Calculated properties

When a (20-1)-oriented surface of Cu5S3 (No. 12) is calculated with DFT-PBEsol, the work function is 5.31 eV.